Crystal; Space group; System; Theory; Remark; ω_max(Γ) [cm^-1]
C8H7BrO2; P-1; under 4 GPa; rVV10; without LO-TO splitting; 3165
Ti3MnFe2; P4/mmm; -; GGA-PBEsol; without LO-TO splitting; 370